Q: What does r2SCAN+D3(BJ) give for Al3As2Sb [P3m1]?
A: The formation energy from the elements is -0.42 eV per atom.

Q: What does PBE give for HfO4Zr [No. 18]?
A: The formation energy from the elements is -3.49 eV per atom.